Calculated properties

According to DFT-PBEsol, a substitutional W impurity at the La site in double perovskite MgLa2GeO6 (substituted fraction x = 1/6) has a unit cell dimension a of 5.488 Å, a c-axis length of 13.33 Å, an avg. dopant–NN distance (3 neighbors) of 2.151 Å and a relative change in volume per atom of -0.235 %.